Computed values

DFT-PBEsol gives Al-site Cu at the Σ11 (113) symmetric grain boundary ([1-10] tilt axis) of L12-type Al3Sc (1 solute atom per 1.11 nm²) (remark: not checked against measurements) a Rice-Wang change in the work of separation per solute atom (negative if embrittling) (solute at its most stable site on either fracture surface) of -0.02 eV.

DFT (LDA) predicts that LaErO3 crystallized in a perovskite lattice (equilibrium Pnma lattice, pseudocubic a, b, c from shortest to longest, single domain under constant strain at 0 K) has a lowest principal static permittivity of 27.1, a middle principal static permittivity of 30.8 and a highest principal static permittivity of 46.7.

r2SCAN+rVV10 gives AsMe3 adsorbed on bare Cu(111) (1.14 intact molecules per nm²) a shortest bond from adsorbate As to surface Cu of 2.33 Å and a largest change in As-C bond length on adsorption of -0.019 Å.

transition-state theory on ωB97M-V//r2SCAN+rVV10 predicts that Mo(C6H6)2 adsorbed on a full inhibitor layer of bis(dimethylamino)dimethylsilane (bound by SiMe2(NMe2)2 + H* → SiC4H12N* + C2H7N; 2.1 per nm²) on amorphous SiO2 with 4.1 OH per nm² (1.45 nm² cell, gas at 10 Pa) (remark: not checked against measurements; a structure isn't fully relaxed; one patch of a glass that a learned potential made; the slab has a lower form; with estimated vibrations) has a log10 of the equilibrium fractional coverage by the intact molecule, ignoring reactions (250 °C) of -5.4.

transition-state theory on PBEsol gives a single Rh adatom at an A-type step on Rh(111) with In in every other edge site (remark: the same calculation in r2SCAN+rVV10 missed its lab check on barriers; the added element's arrangement is assumed) a rate per path of descending the step by a hop (25 °C) of 1.1e-06 s⁻¹, a rate per path of descending the step by a hop (100 °C) of 0.0050 s⁻¹, a rate per path of descending the step by a hop (250 °C) of 74 s⁻¹ and a rate per path of descending the step by a hop (400 °C) of 15000 s⁻¹.

r2SCAN+rVV10 gives the etch step (*Si)3Si• + BCl3(g) → (*Si)3SiCl + BCl2(g) (the dangling bond taking Cl from BCl3) on Si(111) surface with each topmost Si atom bonded to one H atom (1.15 nm² surface cell) a change in the cell's outward dipole (at the transition state, from the surface before the step) of -0.32 e Å, a Hirshfeld charge of the reacting Si atom (at the transition state) of 0.08 e, a Hirshfeld charge of the reacting B atom (at the transition state) of 0.07 e, a Hirshfeld charge of the reacting Cl atom (at the transition state) of -0.03 e and a change in the cell's outward dipole (after the step, with any gaseous product gone, from the surface before the step) of -0.13 e Å.

transition-state theory on optB88-vdW//r2SCAN+rVV10 predicts that the reaction Ru(EtCp)2 → C14H17Ru* + H* (by C-H scission, and then H2O leaves to the gas; Ru(EtCp)2 = bis(ethylcyclopentadienyl)ruthenium) at a full inhibitor layer of acetylacetone (enol) (bound by Hacac + OH* → C5H7O2* + H2O; 2.8 per nm²), less one molecule per cell, on Cu2O(100) with 5.6×10¹⁴ cm⁻² bridging OH (copper native oxide model) (1.43 nm² supercell, gas pressure 10 Pa) (remark: not checked against measurements; with estimated vibrations) has a log10 of the net rate per site in s⁻¹, ignoring competing reactions (150 °C) of -5.5, a log10 of the net rate per site in s⁻¹, ignoring competing reactions (250 °C) of -4.7 and a log10 of the net rate per site in s⁻¹, ignoring competing reactions (350 °C) of -4.0.

PBE0-D3(BJ)//ωB97X-D3(BJ) gives the gas-phase dissociative electron attachment e⁻ + Mg(NMe2)(OH) → Mg(OH)⁻ + NMe2 (remark: not checked against measurements) a thermochemical threshold energy at 0 K of 1.53 eV.

scalar-relativistic LDA gives an isolated pair of neutral Ni and Pt atoms (lowest electronic state found, relative to the separate atoms) (remark: not checked against measurements; lacks spin-orbit coupling, which matters here) an interaction energy (1 Å apart) of 150.3 eV, an interaction energy (1.1 Å apart) of 90.73 eV, an interaction energy (1.2 Å apart) of 54.45 eV, an interaction energy (1.3 Å apart) of 32.02 eV, an interaction energy (1.4 Å apart) of 17.90 eV and an interaction energy (1.5 Å apart) of 8.913 eV.

DFT-r2SCAN gives amorphous Ta50Si20N30 (without spin) (remark: not checked against measurements; a learned potential made the glass; rough, from one cell) a bulk modulus of 220 GPa.

ωB97M-V//ωB97X-D3(BJ) gives the gas-phase dissociative ionization e⁻ + SiMe2Br → SiMe2⁺ + Br + 2 e⁻ (remark: not checked against measurements) a thermochemical threshold energy at 0 K of 10.67 eV.

r2SCAN on r2SCAN+rVV10 geometries gives a C atom (in C6H16HfN2; bonded to 3 H and N; one of 2 alike) of the adsorbed product of the step N-H* + N-Hf(NEtMe)3* → (N)2Hf(NEtMe)2* + HNEtMe (earlier: Hf(NEtMe)4 binds at N-H and loses NEtMe as HNEtMe) on β-Si3N4 (0001) with surface densities of 6.0 nm⁻² for NH2 and 6.0 nm⁻² for NH (surface concentration Γ = 0.67 nm⁻²) (remark: the product may have lower forms) a Bader charge of C (ground state) of 0.36 e, a Bader charge of C (with the core hole, counting its charge) of -0.76 e and an adsorbate's gain of Bader electrons with the core hole (which overstates the charge transfer) of 0.15.

HSE06 + transition-state theory with a kT/h prefactor gives a regular Si-Si bond near the interface of SiO2 on relaxed Si0.25Ge0.75(001) (0.7 Å into the Si0.25Ge0.75 from interface 2, total charge +1, reaction: Si-H-Si → Si-Si + H on a nearby anion) (remark: one path at one site in one model; not checked against measurements) a log10 of the zero-point-corrected forward rate per second (at 125 °C) of -9.5 and a log10 of the zero-point-corrected forward rate per second (at 400 °C) of -0.1.

r2SCAN on HSE06 geometries predicts that a complex of a nitrogen-site vacancy and gallium-site magnesium in GaN (charge +1, spin 1/2, about Cs symmetry, nucleus: Ga with 3 N at 1.89 Å, 3.55 Å from the atom with the most spin) (remark: this charge is never the stable one) has a quadrupole coupling eQVzz/h of ⁶⁹Ga of 86.3 MHz and a net spin on the atom (in its Voronoi cell) of 0.130 electrons.

r2SCAN on HSE06 geometries gives hafnium-site indium in monoclinic HfO2 (charge +1, spin 1, about C1 symmetry, nucleus: O with 3 Hf at 2.10 to 2.15 Å and 1 O at 2.32 Å, 5.04 Å from the atom with the most spin) (remark: a lower, rearranged state exists; in a test radical the isotropic part was over 25% off the all-electron value) an isotropic ¹⁷O hyperfine coupling a of -31.2 MHz and an axial ¹⁷O hyperfine coupling b (A∥ = a + 2b) of -26.5 MHz.

HSE06 on r2SCAN geometries predicts that a Ga atom (neighbours O at 1.82, 1.84, 1.87 and 1.89 Å; nearest metal Zn at 2.96 Å; 6.97 Å from the defect) at an O vacancy (charge +1; the missing O was bonded to 2 Ga and 1 Zn; nearest metals Zn at 2.0 Å, Ga at 2.3 Å, Ga at 2.4 Å, Ga at 3.0 Å and In at 3.4 Å) in a-In–Ga–Zn–O with cation ratio In:Ga:Zn = 1:3:2 (remark: not checked against measurements; a learned potential made the glass; this method's Ga and In couplings were 30 to 70% too small in two measured radicals; the isotropic part lacks core polarization; this form is never the stable one in HSE06) has an isotropic ⁶⁹Ga hyperfine coupling of 36.1 MHz, a principal ⁶⁹Ga hyperfine value (smallest in size) of 33.9 MHz, a principal ⁶⁹Ga hyperfine value (middle in size) of 34.4 MHz and a principal ⁶⁹Ga hyperfine value (largest in size) of 39.9 MHz.